Task: estimate the DFT (r2SCAN) result for NbRh2Sn [I4/mmm].
Answer: maximum ρλ over the transport axes 19.9 ×10⁻¹⁶ Ω m² and spin polarisation of the current 25 %

Q: What does DFT (r2SCAN) give for As2PtSe3Y6 [C2/m]?
A: The maximum ρλ over the transport axes is 45.1 ×10⁻¹⁶ Ω m².

Task: estimate the DFT (r2SCAN) result for Ga2MgRh2 [P4/mbm].
Answer: maximum ρλ over the transport axes 15.6 ×10⁻¹⁶ Ω m²

Task: estimate the DFT (r2SCAN) result for Mo2Mn5SiB2 [P4/mbm].
Answer: maximum ρλ over the transport axes 21.9 ×10⁻¹⁶ Ω m²

Task: estimate the DFT (r2SCAN) result for BCa2GePd6 [R-3m].
Answer: maximum ρλ over the transport axes 24.9 ×10⁻¹⁶ Ω m²

Q: What does DFT (r2SCAN) give for YCoGe2 [Cmcm]?
A: The maximum ρλ over the transport axes is 38.9 ×10⁻¹⁶ Ω m².

Q: What does DFT (r2SCAN) give for Al3Au2RhZr3 [P-62m]?
A: The maximum ρλ over the transport axes is 52.2 ×10⁻¹⁶ Ω m².

Q: What does DFT (r2SCAN) give for GaGeTi2 [P2_1/m]?
A: The maximum ρλ over the transport axes is 28.7 ×10⁻¹⁶ Ω m².